DFT results

## Y₅AlBi₂ in Pbam
r2SCAN+rVV10 results
Fermi-level density of states: 0.54 per eV per atom

## FeZn2Al in I4/mmm
r2SCAN results
optical dielectric constant (real part, 633 nm): 13
imaginary dielectric function ε2(633 nm): 26

## Y₃Ir₈In in R3m
r2SCAN results
cell volume per atom: 17.6 Å^3/atom

## Cs3K2NpF9 in P-3m1
r2SCAN+U results
average Bader charge of Cs: 0.91 e
average Bader charge of K: 0.88 e
average Bader charge of Np: 2.76 e
average Bader charge of F: -0.81 e

## RbBiCr4O14 in P21/c
r2SCAN shifted to the HSE06 gap results
refractive index (589 nm, 28° from c): 2.25
real part of the refractive index for E ∥ b at 589 nm: 2.26
refractive index at 589 nm for light polarized at 27° to a: 2.29

## RbY(TeO₃)₂ in Pnma
r2SCAN results
energy separation ΔE to the next valence band: 0.22 eV

## TaMoCo₄ in P-3m1
r2SCAN results
unsigned quadrupole coupling constant (QCC) of Mo: 0.443 MHz
highest Mo NQR frequency: 0.133 MHz

## RbK₅Br₆ in C2/m
r2SCAN+rVV10 results
Rb 4p electron count per atom (filled states): 6.0
rubidium 4p band centre (filled states only, valence band top at zero): -8.65 eV
K 3p electron count per atom (filled states): 6.0
potassium 3p band centre (filled states only, valence band top at zero): -11.44 eV
Br 4p electron count per atom (filled states): 5.8
bromine 4p band centre (filled states only, valence band top at zero): -0.48 eV

## SrCaAuP in F-43m
r2SCAN results
average electron effective mass: 0.18 m_e

## Pb₂ZnTeO₆ in C2/m
r2SCAN results
Pb 6s electron count per atom (filled states): 1.9
lead 6s band centre (filled states only, valence band top at zero): -5.37 eV
Pb 6p electron count per atom (filled states): 0.9
lead 6p band centre (filled states only, valence band top at zero): -3.16 eV
Zn 3d electron count per atom (filled states): 9.9
zinc 3d band centre (filled states only, valence band top at zero): -4.72 eV

## La₂NiBi₄ in P-4m2
r2SCAN+rVV10 results
average QTAIM atomic volume of La: 23.8 Å³
average QTAIM atomic volume of Ni: 16.1 Å³
average QTAIM atomic volume of Bi: 35.2 Å³

## SrCoPuO5 in C2/c
r2SCAN+U results
absolute local spin moment on Co including SOC: 2.42 μ_B
absolute local spin moment on Pu including SOC: 1.93 μ_B
total spin moment M_spin with spin–orbit coupling (SOC): 4.87 μB per formula unit

## CaSc₄ in I4/mmm
r2SCAN results
Fermi-level density of states: 0.49 per eV per atom

## SnGe₂O₄ in P4₂/mbc
r2SCAN results
average electron effective mass: 0.44 m_e

## Pt₅Zn₂Si in Pbam
r2SCAN results
Pt 5d electron count per atom (filled states): 9.2
EF-referenced center of mass of the occupied Pt 5d partial DOS: -3.65 eV
Zn 3d electron count per atom (filled states): 10
EF-referenced center of mass of the occupied Zn 3d partial DOS: -7.43 eV
Si 3p electron count per atom (filled states): 2.9
EF-referenced center of mass of the occupied Si 3p partial DOS: -5.38 eV

## Cs₂Cu(CO₃)₂ in C2/m
HSE06 results
theoretical band gap: 3.73 eV